Computed values

## monoclinic Ac5As2ClO10 (C2/m, no. 12)
r2SCAN shifted to the HSE06 gap results
photon energy at which the direct absorption coefficient reaches 1 μm⁻¹: 4.81 eV
theoretical absorption onset relative to the band gap: 0.12 eV
photon energy at which the direct absorption coefficient reaches 10 μm⁻¹: 5.26 eV
589 nm absorption coefficient due to k-conserving transitions: 0.00 per μm
ideal solar cell efficiency η (thickness L = 0.5 μm, direct absorption): 0.0 %

## monoclinic As2MgO8Zn2 (P2_1/c, no. 14)
r2SCAN shifted to the HSE06 gap results
photon energy at which the direct absorption coefficient reaches 1 μm⁻¹: 5.38 eV
theoretical absorption onset relative to the band gap: 0.48 eV
photon energy at which the direct absorption coefficient reaches 10 μm⁻¹: 6.02 eV
589 nm absorption coefficient due to k-conserving transitions: 0.00 per μm
ideal solar cell efficiency η (thickness L = 0.5 μm, direct absorption): 0.0 %

## trigonal Br6Na2Sn (P-31m, no. 162)
r2SCAN+rVV10 shifted to the HSE06 gap results
photon energy at which the direct absorption coefficient reaches 1 μm⁻¹: 3.02 eV
theoretical absorption onset relative to the band gap: 0.08 eV
photon energy at which the direct absorption coefficient reaches 10 μm⁻¹: 3.67 eV
589 nm absorption coefficient due to k-conserving transitions: 0.00 per μm
ideal solar cell efficiency η (thickness L = 0.5 μm, direct absorption): 4.3 %

## CsRb2Ca2Cl7 (I4/mmm)
r2SCAN+rVV10 shifted to the HSE06 gap results
photon energy at which the direct absorption coefficient reaches 1 μm⁻¹: 6.62 eV
theoretical absorption onset relative to the band gap: 0.18 eV
photon energy at which the direct absorption coefficient reaches 10 μm⁻¹: 7.24 eV
589 nm absorption coefficient due to k-conserving transitions: 0.00 per μm
ideal solar cell efficiency η (thickness L = 0.5 μm, direct absorption): 0.0 %

## rhombohedral Bi3O6Y (R-3, no. 148)
r2SCAN shifted to the HSE06 gap results
photon energy at which the direct absorption coefficient reaches 1 μm⁻¹: 3.61 eV
theoretical absorption onset relative to the band gap: 0.11 eV
photon energy at which the direct absorption coefficient reaches 10 μm⁻¹: 4.02 eV
589 nm absorption coefficient due to k-conserving transitions: 0.00 per μm
ideal solar cell efficiency η (thickness L = 0.5 μm, direct absorption): 0.8 %

## triclinic CoFr2Li2O4 (P-1, no. 2)
r2SCAN+U shifted to the HSE06 gap results
photon energy at which the direct absorption coefficient reaches 1 μm⁻¹: 3.29 eV
theoretical absorption onset relative to the band gap: 0.06 eV
photon energy at which the direct absorption coefficient reaches 10 μm⁻¹: 3.53 eV
589 nm absorption coefficient due to k-conserving transitions: 0.00 per μm
ideal solar cell efficiency η (thickness L = 0.5 μm, direct absorption): 2.3 %

## orthorhombic Cs3Mo3NdO12 (Pnma, no. 62)
r2SCAN shifted to the HSE06 gap results
remark: 4f levels left out
photon energy at which the direct absorption coefficient reaches 1 μm⁻¹: 5.42 eV
theoretical absorption onset relative to the band gap: 0.15 eV
photon energy at which the direct absorption coefficient reaches 10 μm⁻¹: 5.89 eV
589 nm absorption coefficient due to k-conserving transitions: 0.00 per μm
ideal solar cell efficiency η (thickness L = 0.5 μm, direct absorption): 0.0 %

## rhombohedral CsGdS2 (R-3m, no. 166)
r2SCAN+rVV10 shifted to the HSE06 gap results
photon energy at which the direct absorption coefficient reaches 1 μm⁻¹: 3.50 eV
theoretical absorption onset relative to the band gap: 0.46 eV
photon energy at which the direct absorption coefficient reaches 10 μm⁻¹: 3.65 eV
589 nm absorption coefficient due to k-conserving transitions: 0.00 per μm
ideal solar cell efficiency η (thickness L = 0.5 μm, direct absorption): 1.6 %

## triclinic C11H9BrN2O2 (P-1, no. 2)
r2SCAN+rVV10 shifted to the HSE06 gap results
photon energy at which the direct absorption coefficient reaches 1 μm⁻¹: 3.93 eV
theoretical absorption onset relative to the band gap: 0.04 eV
photon energy at which the direct absorption coefficient reaches 10 μm⁻¹: 3.96 eV
589 nm absorption coefficient due to k-conserving transitions: 0.00 per μm
ideal solar cell efficiency η (thickness L = 0.5 μm, direct absorption): 0.1 %

## triclinic Li6O7V2 (P-1, no. 2)
r2SCAN+U shifted to the HSE06 gap results
photon energy at which the direct absorption coefficient reaches 1 μm⁻¹: 3.09 eV
theoretical absorption onset relative to the band gap: 0.10 eV
photon energy at which the direct absorption coefficient reaches 10 μm⁻¹: 3.32 eV
589 nm absorption coefficient due to k-conserving transitions: 0.00 per μm
ideal solar cell efficiency η (thickness L = 0.5 μm, direct absorption): 2.8 %

## K3Nd2YSe6 (C2/m)
r2SCAN+rVV10 shifted to the HSE06 gap results
remark: 4f levels left out
photon energy at which the direct absorption coefficient reaches 1 μm⁻¹: 3.33 eV
theoretical absorption onset relative to the band gap: 0.66 eV
photon energy at which the direct absorption coefficient reaches 10 μm⁻¹: 3.45 eV
589 nm absorption coefficient due to k-conserving transitions: 0.00 per μm
ideal solar cell efficiency η (thickness L = 0.5 μm, direct absorption): 1.7 %

## monoclinic Cs2MnO12P4 (P2_1/c, no. 14)
r2SCAN+U shifted to the HSE06 gap results
photon energy at which the direct absorption coefficient reaches 1 μm⁻¹: 6.79 eV
theoretical absorption onset relative to the band gap: 1.08 eV
photon energy at which the direct absorption coefficient reaches 10 μm⁻¹: 8.39 eV
589 nm absorption coefficient due to k-conserving transitions: 0.00 per μm
ideal solar cell efficiency η (thickness L = 0.5 μm, direct absorption): 0.0 %

## orthorhombic Ag2CsI4Tl (I222, no. 23)
r2SCAN shifted to the HSE06 gap+SOC results
photon energy at which the direct absorption coefficient reaches 1 μm⁻¹: 3.25 eV
theoretical absorption onset relative to the band gap: 0.17 eV
photon energy at which the direct absorption coefficient reaches 10 μm⁻¹: 3.50 eV
589 nm absorption coefficient due to k-conserving transitions: 0.00 per μm
ideal solar cell efficiency η (thickness L = 0.5 μm, direct absorption): 2.8 %

## monoclinic AgBr4Y (C2/m, no. 12)
r2SCAN+rVV10 shifted to the HSE06 gap results
photon energy at which the direct absorption coefficient reaches 1 μm⁻¹: 4.24 eV
theoretical absorption onset relative to the band gap: 1.03 eV
photon energy at which the direct absorption coefficient reaches 10 μm⁻¹: 4.63 eV
589 nm absorption coefficient due to k-conserving transitions: 0.00 per μm
ideal solar cell efficiency η (thickness L = 0.5 μm, direct absorption): 0.1 %

## BaGa2O4 (C2)
r2SCAN shifted to the HSE06 gap results
photon energy at which the direct absorption coefficient reaches 1 μm⁻¹: 4.82 eV
theoretical absorption onset relative to the band gap: 0.05 eV
photon energy at which the direct absorption coefficient reaches 10 μm⁻¹: 5.61 eV
589 nm absorption coefficient due to k-conserving transitions: 0.00 per μm
ideal solar cell efficiency η (thickness L = 0.5 μm, direct absorption): 0.0 %

## triclinic C20H14Cl2N2 (P-1, no. 2)
r2SCAN+rVV10 shifted to the HSE06 gap results
photon energy at which the direct absorption coefficient reaches 1 μm⁻¹: 4.52 eV
theoretical absorption onset relative to the band gap: 0.03 eV
photon energy at which the direct absorption coefficient reaches 10 μm⁻¹: 4.56 eV
589 nm absorption coefficient due to k-conserving transitions: 0.00 per μm
ideal solar cell efficiency η (thickness L = 0.5 μm, direct absorption): 0.0 %